{"compound": "zinc blende BP", "space_group": "No. 216", "system": "substitutional tantalum on the boron site (TaB), charge +2, Ta relaxed off the site", "method": "HSE", "remark": "from a small supercell, whose images affect the defect strongly", "interatomic distance from Ta to each of its 3 nearest P among the neighbours of Ta and of its original site [Å]": 2.27, "spring constant for stretching between tantalum and each of the 3 closest phosphorus atoms adjacent to it or to its initial position [eV/Å²]": 20.2, "interatomic distance from Ta to each of its 3 nearest B among the neighbours of Ta and of its original site [Å]": 2.55, "spring constant for stretching between tantalum and each of the 3 closest boron atoms adjacent to it or to its initial position [eV/Å²]": 2.4, "distance r(Ta–P) to the 4th nearest P (counting atoms neighbouring Ta or its site before relaxation) [Å]": 2.66, "k_stretch(Ta–P) for the 4th closest P to Ta among those adjacent to it or to its initial site [eV/Å²]": 4.1}
{"compound": "hydroxylated monoclinic HfO2(-111), with 2.3 terminal OH and 2.3 bridging OH per nm²", "system": "Cl atom (in Cl3Ti; bonded to Ti) of the adsorbed product of the step O-H* + TiCl4 → O-TiCl3* + HCl, coverage 0.76 per nm²", "method": "r2SCAN ΔSCF on r2SCAN+rVV10 geometries", "remark": "its lab check passed, but had no case like this; the product may have lower forms", "Cl 2p3/2 core-level binding energy (CLBE, from the surface's pre-adsorption vacuum level, aligned to one measured peak) [eV]": 203.20}
{"compound": "a-Ta₂O₅ with a surface OH coverage of 4.7 per nm²", "system": "bis(ethylcyclopentadienyl)ruthenium adsorbed on a full inhibitor layer of butylphosphonic acid (bound by BuPO3H2 + OH* → PC4H10O3* + H2O; 4.7 per nm²), less one molecule per cell,, 1.27 nm² cell, gas at 10 Pa", "method": "transition-state theory on HSE06-D3(BJ)//r2SCAN+rVV10", "remark": "not checked against measurements; one patch of a glass that a learned potential made; the reference layer relaxed to a lower form; the slab has a lower form; with estimated vibrations", "log₁₀ of the equilibrium fractional surface coverage of the undissociated molecule at 250 °C, reactions excluded": -7.7}
{"compound": "SnF₄(001) surface", "system": "reaction Sn* + 4 F* → Sn vacancy + SnF4(g) at a top Sn atom (originally bonded to 6 F), 1.65 nm² cell", "method": "rev-vdW-DF2//r2SCAN+rVV10", "remark": "not checked against measurements", "energy to desorb the etch product [eV]": 3.28}